First-principles data

We ran LDA on KAuCl4 (space group I4/mcm) and found that its lowest optical phonon at the zone centre (negative if imaginary) is 22.52 cm⁻¹.
When MoGeSi (space group I4mm) is calculated with PET-OMAD-S (machine-learned potential), the lowest optical phonon at the zone centre (negative if imaginary) is 199.6 cm⁻¹.
We ran MACE-MPA-0 (machine-learned potential) on Nb2WMo2 intermetallic (space group Fmm2) and found that its lowest optical phonon at the zone centre (negative if imaginary) is 71.38 cm⁻¹.
We ran SevenNet-0+D3(BJ) (machine-learned potential) on ordered Cs0.5Rb0.5GaS2 (space group C2) and found that its lowest optical phonon at the zone centre (negative if imaginary) is 37.58 cm⁻¹.
When the lithium gallium sulfide LiGaS2 (space group P-3m1) is calculated with PET-OMAD-S (machine-learned potential), the lowest optical phonon at the zone centre (negative if imaginary) is 145.5 cm⁻¹.
When the nickel palladium germanide NiPdGe2 (space group Pmn2_1) is calculated with PBE, the lowest optical phonon at the zone centre (negative if imaginary) is 82.12 cm⁻¹.
We ran PBE+D3(BJ) on ordered In0.5Ga0.5S0.5Se0.5 (space group P-3m1) and found that its lowest optical phonon at the zone centre (negative if imaginary) is 19.90 cm⁻¹.
When Fe2RhCo intermetallic (space group P4/mmm) is calculated with PBEsol, the lowest optical phonon at the zone centre (negative if imaginary) is 164.9 cm⁻¹.
We ran SevenNet-0+D3(BJ) (machine-learned potential) on ordered Hf0.5Zr0.5SnS4 (space group Pm) and found that its lowest optical phonon at the zone centre (negative if imaginary) is 46.93 cm⁻¹.
We ran rigid-ion Morse (force field) on MgZn5O6 (space group C2) and found that its lowest optical phonon at the zone centre (negative if imaginary) is 131.7 cm⁻¹.
When GaAlAsSb (space group P3m1) is calculated with PBE, the lowest optical phonon at the zone centre (negative if imaginary) is 38.57 cm⁻¹.
We ran SevenNet-0 (machine-learned potential) on Ge1 Mo1 O4 (space group Cmmm) (remark: not the ground state; doubtful: it relaxed to a cell whose proportions differ from the given one's by over 8%) and found that its lowest optical phonon at the zone centre (negative if imaginary) is 113.6 cm⁻¹.
When IrRh2Al3 intermetallic (space group C2/m) is calculated with PET-OMat-S (machine-learned potential), the lowest optical phonon at the zone centre (negative if imaginary) is 111.9 cm⁻¹.
When IrCu intermetallic (space group P-6m2) is calculated with MACE-MPA-0 (machine-learned potential), the lowest optical phonon at the zone centre (negative if imaginary) is 105.4 cm⁻¹.
When ordered RuP0.5As0.5 (space group Pmc2_1) is calculated with PBE, the lowest optical phonon at the zone centre (negative if imaginary) is 94.65 cm⁻¹.
When Ga5P2As3 (space group Cm) is calculated with MACE-MPA-0 (machine-learned potential), the lowest optical phonon at the zone centre (negative if imaginary) is 73.51 cm⁻¹.